Calculated properties

We ran r2SCAN+rVV10 on monoclinic AlSb3Se6 (space group P21/m, #11) and found that its principal EFG component V_zz at the Al site is 2.38 ×10²¹ V/m², its Al quadrupolar asymmetry parameter η_Q is 0.57, its abs(C_Q) for Al is 8.45 MHz and its Al NQR frequency ν_NQR (highest line) is 2.40 MHz.
When orthorhombic RhSbSe (space group Pca21, #29) is calculated with r2SCAN, the elastic tensor component C44 is 63.3 GPa, the elastic tensor component C55 is 62.3 GPa and the elastic tensor component C66 is 64.2 GPa.
When rhombohedral Ba4Nb2TcO12 (space group R3m, #160) is calculated with r2SCAN, the effective mass of electrons in the (001) plane is 9.8 m_0 and the m_e* along c is 19 m_0.
We ran r2SCAN+rVV10 on Ba3Ge2As4 (space group C2/c) and found that its Ba 5p orbital occupancy per atom is 6.0, its mean energy of the filled barium 5p states measured from the valence band edge is -13.02 eV, its Ge 4s orbital occupancy per atom is 1.4, its mean energy of the filled germanium 4s states measured from the valence band edge is -8.69 eV, its Ge 4p orbital occupancy per atom is 2.5 and its As 4s orbital occupancy per atom is 1.7.
When monoclinic KPrSiS4 (space group P21, #4) is calculated with r2SCAN+rVV10 shifted to the HSE06 gap, the n (λ = 589 nm, E nearly ⊥ ab) is 2.21, the real part of the refractive index for E ∥ b at 589 nm is 2.24 and the refractive index at 589 nm in a direction 8° from the a axis is 2.30.
When tetragonal La2NiAu3Sn4 (space group P-4m2, #115) is calculated with r2SCAN, the La 5d orbital occupancy per atom is 2.1, the DOS-weighted average of E − E_F over occupied La 5d states is -2.32 eV, the La 4f orbital occupancy per atom is 0.2, the DOS-weighted average of E − E_F over occupied La 4f states is -1.62 eV, the Ni 3d orbital occupancy per atom is 9.0 and the DOS-weighted average of E − E_F over occupied Ni 3d states is -1.39 eV.
We ran r2SCAN on orthorhombic ScCu5Al7 (space group Imm2, #44) and found that its Sc 3d projected DOS at the Fermi level (states/eV per Sc atom) is 0.67, its Cu 3d projected DOS at the Fermi level (states/eV per Cu atom) is 0.063 and its Al 3p projected DOS at the Fermi level (states/eV per Al atom) is 0.19.
We ran r2SCAN on Li2(BH4)(NH2) (space group R-3) and found that its effective mass of electrons is 0.82 m_0.
We ran r2SCAN+rVV10 on monoclinic HfP2S8 (space group C2/m, #12) and found that its formation energy from the elements is -0.57 eV/atom.
When TlPuBr4 (space group C2/m) is calculated with HSE06, the calculated bandgap energy is 2.91 eV.
We ran r2SCAN+rVV10 on triclinic RhPS4 (space group P-1, #2) and found that its cell volume per atom is 21.5 Å³ per atom.
When monoclinic RbKSiSe2S (space group C2/m, #12) is calculated with r2SCAN+rVV10, the energy separation ΔE to the next valence band is 0.01 eV.
We ran r2SCAN on orthorhombic MnIr6Al5 (space group Cmmm, #65) and found that its principal EFG component V_zz at the Mn site is -0.41 ×10²¹ V/m², its Mn quadrupolar asymmetry parameter η_Q is 0.67, its abs(C_Q) for Mn is 3.30 MHz and its Mn NQR frequency ν_NQR (highest line) is 0.922 MHz.
When tetragonal SrNiGa6 (space group P4/mmm, #123) is calculated with r2SCAN, the ε″ (interband, 3 eV) is 21 and the ε″ (interband, 5 eV) is 6.8.
We ran r2SCAN on orthorhombic BaF3 (space group Pmmn, #59) and found that its shortest F–F distance is 1.93 Å and its d_NN(Ba–F) is 2.61 Å.
When HfNbB4 (space group P6/mmm) is calculated with r2SCAN, the bulk modulus K is 276 GPa.
When tetragonal SrCa2MgPd (space group P4/mmm, #123) is calculated with r2SCAN, the elastic tensor component C11 is 57.6 GPa, the elastic tensor component C12 is 13.0 GPa, the elastic tensor component C13 is 16.7 GPa, the elastic tensor component C33 is 54.2 GPa, the elastic tensor component C44 is 13.5 GPa and the elastic tensor component C66 is 11.1 GPa.
When the 119Sn Mössbauer spectrum of tetragonal Ba2Pt4In3Sn (space group P-4m2, #115) is calculated with r2SCAN, the isomeric shift of Sn referred to CaSnO3 or SnO2 is 1.84 mm/s, the Sn Mössbauer ΔE_Q is 0.32 mm/s, the principal EFG component V_zz at the Sn site is -3.83 ×10²¹ V/m² and the Sn quadrupolar asymmetry parameter η_Q is 0.00.
When tetragonal Ba2CrZrO6 (space group I4/mmm, #139) is calculated with r2SCAN+U, the O 2p orbital occupancy per atom is 5.1 and the mean energy of the filled oxygen 2p states measured from the valence band edge is -2.27 eV.
We ran r2SCAN on La4Co2Ag (space group Cmcm) and found that its elastic tensor component C44 is 10.2 GPa, its elastic tensor component C55 is 18.8 GPa and its elastic tensor component C66 is 13.3 GPa.
We ran r2SCAN+rVV10 on AlSnSe (space group R-3m) and found that its calculated density is 4.43 g cm⁻³.
When YSbS3 (space group P21/m) is calculated with r2SCAN+rVV10, the formation energy from the elements is -1.34 eV/atom.
We ran r2SCAN+rVV10 on triclinic C16H8Cl2Cu2N4O2 (space group P-1, #2) and found that its average Bader volume of Cu is 14.5 Å^3, its average Bader volume of C is 8.8 Å^3, its average Bader volume of O is 17.4 Å^3, its average Bader volume of N is 11.4 Å^3, its average Bader volume of H is 5.6 Å^3 and its average Bader volume of Cl is 26.8 Å^3.
We ran r2SCAN on tetragonal RbTl2PaF8 (space group I-4m2, #119) and found that its calculated minimum direct band gap with spin-orbit coupling is 3.57 eV.